| Crystal | Symmetry | System | Method | Remark | Result |
|---|---|---|---|---|---|
| Ti2CdSi | Pmmm, orthorhombic | - | PBE | - | N(E) within ~0.2 eV of E_F 0.902 states/eV per atom; average Fermi velocity 2.430 10⁵ m/s |
| RuWN2 | R-3m | - | PBEsol | - | N(E) within ~0.2 eV of E_F 0.592 states/eV per atom; average Fermi velocity 5.473 10⁵ m/s |
| C15 ZrMo2 | Fd-3m, cubic | - | r²SCAN+rVV10 | - | N(E) within ~0.2 eV of E_F 0.513 states/eV per atom |
| FeSe | - | nanosheet, biaxially strained in plane by -0.8% | WC | doubtful | N(E) within ~0.2 eV of E_F 0.701 states/eV per atom |
| A15 Mo3Pt | Pm-3n | - | PBE | - | N(E) within ~0.2 eV of E_F 1.008 states/eV per atom |
| GaAlNSb | R3m, rhombohedral | - | r²SCAN+D3(BJ) | - | N(E) within ~0.2 eV of E_F 0.294 states/eV per atom |
| CsCl-type AgLi | Pm-3m | - | r2SCAN | - | N(E) within ~0.2 eV of E_F 0.272 states/eV per atom; average Fermi velocity 9.468 10⁵ m/s |
| AuHg | P63/mmc, hexagonal | at the lattice parameters of AuSn | revPBE | - | N(E) within ~0.2 eV of E_F 0.240 states/eV per atom; average Fermi velocity 11.54 10⁵ m/s |
| LiCdAuSn | F-43m, cubic | at the lattice parameters of LiInAuSn | PBEsol | - | N(E) within ~0.2 eV of E_F 0.282 states/eV per atom |
| Pt3PdGe2Si2 | Pm | at 4 GPa | r2SCAN | - | N(E) within ~0.2 eV of E_F 0.236 states/eV per atom |
| Na4MnN2S | P4/mmm, tetragonal | at p = 3 GPa | r2SCAN | - | N(E) within ~0.2 eV of E_F 0.231 states/eV per atom |
| LiInSn | P63/mmc, hexagonal | - | PBE+rVV10L | doubtful | N(E) within ~0.2 eV of E_F 0.329 states/eV per atom |
| omega-Ti | - | at p = 4 GPa | PBEsol | doubtful: the average over energy may be far from the value at the Fermi level itself, and can even change the other way | N(E) within ~0.2 eV of E_F 0.953 states/eV per atom |
| Hf2NbN3 | P-3m1, trigonal | - | r²SCAN+rVV10 | - | N(E) within ~0.2 eV of E_F 0.310 states/eV per atom |
| TiHfCN | R-3m, rhombohedral | +2% uniaxial strain parallel to [11-20] | PBEsol | - | N(E) within ~0.2 eV of E_F 0.320 states/eV per atom; ΔE vs. the undeformed cell 5.895 meV atom⁻¹; applied uniaxial stress (σ > 0 for tension) 8.704 GPa |
| Ga3AlN2P2 | Cm | -1.6% uniaxial strain along [010] | LDA | - | N(E) within ~0.2 eV of E_F 0.046 states/eV per atom; ΔE vs. the undeformed cell 2.361 meV atom⁻¹; applied uniaxial stress (σ > 0 for tension) -2.932 GPa |